First-principles data

Li2HfZrRh2Ge2 (space group P-4m2) / r2SCAN / calculated band gap: 1.69 eV
BaPb3O4 (space group P-62c) / r2SCAN / calculated band gap: 2.46 eV
Hf2ZrIr3 (space group Cmmm) / r2SCAN / calculated band gap: 0.00 eV
Ag2MgCl5 (space group C2/m) / r2SCAN+rVV10 / calculated band gap: 0.00 eV
HoYCu2O4 (space group P-3m1) / HSE06 (remark: 4f levels left out) / calculated band gap: 3.95 eV
Na2Po (space group Fm-3m) / r2SCAN+rVV10 / calculated band gap: 1.79 eV
Y2Ir2Si (space group C2/c) / r2SCAN / calculated band gap: 0.00 eV
MgZnNI (space group Pnma) / HSE06 / calculated band gap: 3.62 eV
Y3Mg3PtCuAg (space group P-6) / r2SCAN / calculated band gap: 0.00 eV
Cs4CePm3S8 (space group R-3m) / HSE06 (remark: 4f levels left out) / calculated band gap: 2.72 eV
SrCaBr4 (space group P2/m) / r2SCAN+rVV10 / calculated band gap: 4.90 eV
Ni3Rh (space group C2/m) / r2SCAN / calculated band gap: 0.00 eV
FrAuNpTe3 (space group Cmcm) / HSE06 / calculated band gap: 1.10 eV
La2FeSi3 (space group Fmmm) / r2SCAN / calculated band gap: 0.00 eV
Na2TlSb (space group Fm-3m) / r2SCAN+rVV10 / calculated band gap: 0.75 eV
Fr3PaS4 (space group Cmmm) / HSE06 / calculated band gap: 2.30 eV